Compound, Space group, Case, Method, Remark, "Algebraically smallest eigenvalue of P_ij, the elastic dipole tensor, in the 0 charge state (positive if the crystal expands) [eV]", "Intermediate principal elastic dipole component, charge 0 (sign convention: positive = expansive) [eV]", "Highest principal component of the elastic dipole tensor, P_max (charge state 0, positive for expansion of the host) [eV]"
3C-CSi, "F-43m, No. 216", "Al_Si–Al_Si pair, lowest-energy configuration for each charge state", HSE06 hybrid DFT, not checked against measurements, 0.9, 14.3, 16.5